First-principles data

When one Pd atom on free-standing monolayer h-BN with a four-atom hole (one N and its three neighbours) whose 6 rim atoms each carry one H (where it lands) is calculated with r²SCAN+rVV10, the Bader charge of Pd is 0.02 e, the Hirshfeld spin moment of Pd is 0.00 Bohr magnetons, the net spin moment is 0 Bohr magnetons, the r_min(Pd–N) is 2.17 Å and the r_min(Pd–B) is 2.33 Å. When Pd interstitial at the (111) intrinsic stacking fault in cubic Ge (germanium) in Fd-3m (charge 0) is calculated with r²SCAN (VASP), the Bader charge on Pd at the most stable fault site is -0.4 e, the d_min(Pd–Ge) at the minimum-energy site in the fault is 2.489 Å, the QTAIM charge of Pd at a site remote from the fault is -0.3 e, the shortest Pd–Ge bond length far from the fault is 2.473 Å and the relaxation volume at a bulk-like site far from the fault plane is 14.9 Å^3. When single Pd atom on suspended 1H-MoS2 monolayer with a 21.8° 5-7 tilt grain boundary having S-S bonds (where it lands) is calculated with r²SCAN+rVV10, the Bader charge of Pd is 0.13 e, the r_min(Pd–S) is 2.25 Å and the r_min(Pd–Mo) is 2.68 Å. We ran r²SCAN+rVV10 on Pd adatom on freestanding O-doped divacancy graphene with 4 O atoms substituted at the vacancy edge (where it lands) and found that its Bader charge of Pd is 0.10 e, its Hirshfeld spin moment of Pd is 0.00 Bohr magnetons, its net spin moment is 0 Bohr magnetons and its r_min(Pd–C) is 2.09 Å.